First-principles data

DFT-LDA gives orthorhombic Fe2AgCo (Cmmm, orthorhombic) a net moment of 1.69 μB/atom.
DFT (PBE) predicts that Zn4InScO7 (P63/mmc) (+1% biaxial strain in the (0001) plane) has a volume of 13.0 Å³/atom.
DFT (PBE) predicts that NiAs-type iron(II) sulfide (on the lattice of FeSe) has a density of states within about 0.2 eV of the Fermi level of 1.291 states/eV per atom, a mean Fermi velocity of 2.326 10⁵ m/s, a spin polarisation near the Fermi level of -43.32 % and a largest spin moment on one atom of 2.822 μB. Experimentally, unstrained FeS (NiAs type, P63/mmc) has an ordered moment of 4 μB (for Fe).
r2SCAN meta-GGA gives trigonal Sc2GaN3 (P-3m1, trigonal) (+1.2% biaxial strain in the (0001) plane) a strain normal to the (0001) plane of -0.518 %.
r2SCAN meta-GGA gives trigonal NbPBr (P3m1, trigonal) a density of states within about 0.2 eV of the Fermi level of 0.822 states/eV per atom.
PBEsol0 gives trigonal silicon dicarbide (SiC2) (P-3m1, trigonal) (-0.5% biaxial strain in the (0001) plane) a theoretical smallest direct gap of 3.606 eV.
rev-vdW-DF2 gives ZnPbO2 (P4mm) (+0.8% uniaxial strain along [110]) a volume of 16.4 Å³/atom.
DFT (PBE) predicts that cubic cobalt antimony sulfide (CoSbS) (P213, cubic) (-1.5% uniaxial strain along [001]) has an energy relative to the unstrained cell of 2.936 meV/atom and a uniaxial stress, positive in tension of -3.706 GPa.
HSE06@PBE gives tetragonal BaCaZr2O6 (P4/mmm, tetragonal) a theoretical band gap of 5.08 eV.
DFT (PBEsol) gives monoclinic CoCu2Ag3In6 (P2/m, monoclinic) (remark: doubtful: it includes the strain energy of another functional's geometry) an energy of formation of 0.04 eV/atom.
DFT (PBEsol) gives orthorhombic HfWO5 (Pmn21, orthorhombic) (at 6 GPa) a volume of 13.7 Å³/atom.
vdW-DF-cx gives 1T-niobium ditelluride (P-3m1, trigonal) a density of states within about 0.2 eV of the Fermi level of 0.659 states/eV per atom.
DFT (PBE) gives monoclinic YAl3O6 (C2/m, monoclinic) (+0.75% biaxial strain in the (001) plane) a lattice constant a of 10.86 Å, a lattice constant b of 3.310 Å, a lattice constant c of 6.914 Å, a density of 3.744 g/cm³, a mean distance to the nearest neighbour of 1.851 Å and a shortest distance from Y to its first shell of neighbours of 2.236 Å.
GLLB-SC predicts that GaAlN2 (P3m1) (-0.8% biaxial strain in the (0001) plane) has a hole mass (harmonic mean over directions) of 0.813 m_e.
DFT-LDA predicts that orthorhombic Pd3Ag3Sn2 (Pmm2, orthorhombic) (-0.8% biaxial strain in the (100) plane) has a density of states within about 0.2 eV of the Fermi level of 0.414 states/eV per atom.
DFT (PBEsol) gives a 2D sheet of W2ReS6 a work function of 4.00 eV.